Simulation summary

Compound  Method  Ir-C distance in the transition state (breaking bond) [Å]  Magnitude of the transition state's imaginary frequency (rigid slab) [cm-1]  Net Bader charge on the adsorbate in the transition state [e]  Zero-point correction to the forward barrier [eV]
Ir(C2H4)2* dissociation into Ir(C2H4)* and C2H4* on Ir(100)  rev-vdW-DF2  2.99  93  -0.08  -0.02